Computed values

With HSE06-D3(BJ)//r2SCAN+rVV10, we obtain for the reaction MoCl5 → MoCl4* + Cl* at a full inhibitor layer of aniline (bound by aniline + OH* → C6H6N* + H2O; 2.3 per nm²) on hydroxylated m-ZrO2(-111) with 4.5 × 10¹⁴ bridging OH/cm² (slab cell with a surface area of 1.33 nm²) (remark: not checked against measurements; an unconfirmed saddle; other bonds change too) a transition-state energy (relative to the separated reactants) of -2.25 eV, an activation barrier (from the adsorbed state) of 0.43 eV and a shift of the transition-state energy by the inhibitor (inhibited less uninhibited surface, each at its best site) of 1.17 eV.
Calculations on a Zn atom (bonded to 5 O; 3.88 Å from the defect) at an O vacancy holding one H (charge +1; as H on metal; the missing O was bonded to 1 In and 3 Zn; nearest metals In at 1.9 Å, Zn at 2.0 Å, Zn at 2.0 Å, Zn at 2.3 Å and Zn at 3.4 Å) in indium zinc oxide (amorphous, 1 In per 3 Zn) with LAK on r2SCAN geometries (remark: such values missed their lab check; a learned potential made the glass; includes a lasting rearrangement of the glass) yield a quadrupole coupling C_Q of ⁶⁷Zn of -22.7 MHz.